ωB97M-V/SMD//B3LYP-D4 run on first transition state in the aqueous cleavage of the Ga-N bond of [Ga(OH)3-NH2]⁻ (a cluster model of GaN in an alkali) by F⁻, 3 further explicit waters, etchant at 1 mol/L, a path on which the metal first binds the new group; at this point: Ga-F forms (remark: continuum solvation is poor at so high a charge) finished: Ga-N Wiberg bond order (bond to the leaving group) = 0.36, Ga-F Wiberg bond order (forming bond) = 0.22